DFT results

We ran r2SCAN+rVV10 on Sr4Au7 [P2/m] and found that its ρ_calc is 10.14 g/cm^3, its ΔE vs. competing phases is 35 meV per atom, its atomization energy per atom is 3.86 eV/atom and its D(EF) is 0.32 per eV per atom.